First-principles data

A neutral vacancy on the sulfur sublattice (VS) in Hf₂TiS₂Se₄ [P3̄m1] (36-atom simulation cell, with respect to the elemental phases) was studied in rVV10, where its E_form equals 2.32 eV.
A neutral Sn-on-Te antisite in SnGeSeTe [Pm] (32-atom cell, from the pure elements) was studied in GGA-PBEsol, where its E_form equals 1.19 eV.
A neutral vacancy on the silicon sublattice (VSi) (next to 4 C) in Si₄C₃Sn [R3m] (32-atom simulation cell, with respect to the elemental phases) was studied in GGA-PBEsol, where its E_form equals 5.16 eV.
Within MACE-MPA-0 (machine-learned potential), a neutral vacancy on the nitrogen sublattice (VN) (next to 3 Nb and 3 Ta) in Ta₂NbN₃ [P6₃/mmc] (48-atom simulation cell, with respect to the elemental phases) is found to have an E_form of 2.47 eV.
A neutral vacancy on the barium sublattice (VBa) in BaSrNCl [R3m] (28-atom simulation cell, with respect to the elemental phases) was studied in HSE, where its E_form equals 3.79 eV.
A neutral vacancy on the strontium sublattice (VSr) in BaSrSiO₄ [P2₁/m] (28-atom simulation cell, with respect to the elemental phases) was studied in GGA-PBEsol, where its E_form equals 8.72 eV.
Within r2SCAN+D3(BJ), a neutral Sc vacancy (site 1 of 4) in Y2Sc5GaN8 [C222] (32-atom cell, from the pure elements) is found to have an E_form of 9.20 eV.
Within MACE-MPA-0 (machine-learned potential), a neutral vacancy on the oxygen sublattice (VO) (site 2 of 2) in KNa₂PO₃S [Cm] (32-atom simulation cell, with respect to the elemental phases) is found to have an E_form of 4.83 eV.
Within r2SCAN+D3(BJ), a neutral vacancy on the arsenic sublattice (VAs) (next to 4 In) in In₂Al₃PAs₄ [R3m] (40-atom simulation cell, with respect to the elemental phases) (remark: doubtful) is found to have an E_form of 2.53 eV.
Neutral carbon at an interstitial site (Cᵢ) in Ca₂Ni₄ZnP₃ [P4̄m2] (30-atom simulation cell, with respect to the elemental phases) was studied in r²SCAN, where its E_form equals 2.04 eV.
Within PET-OMAD-S (machine-learned potential), a neutral vacancy on the platinum sublattice (VPt) (4-fold site) in BaPt₂As₂ [I4/mmm] (30-atom simulation cell, with respect to the elemental phases) is found to have an E_form of 0.38 eV.
A neutral vacancy on the iron sublattice (VFe) (next to 4 Co and 4 Fe) in MnFe₃Co [I4mm] (25-atom simulation cell, with respect to the elemental phases) was studied in DFT-LDA (remark: doubtful: it includes the strain energy of another functional's geometry), where its E_form equals 2.10 eV.